Computed values

compound & case & functional & remark & isotropic ¹⁷O hyperfine coupling a [MHz] & axial ¹⁷O hyperfine coupling b (A∥ = a + 2b) [MHz] & quadrupole coupling eQVzz/h of ¹⁷O [MHz] & field-gradient asymmetry η & net spin on the atom (in its Voronoi cell) [electrons] & net s spin on the atom (in its PAW sphere) [electrons] \\
\hline
zircon (ZrSiO$_{4}$) & Va$_{\mathrm{Si}}$, charge 0, spin 1, about C1 symmetry, nucleus: O with 1 Si at 1.64 Å and 2 Zr at 2.17 to 2.24 Å, 2.65 Å from the atom with the most spin & DFT-HSE06 & a lower, rearranged state exists; the state is in doubt & -2.62 & -1.95 & -2.46 & 0.73 & 0.018 & 0.001 \\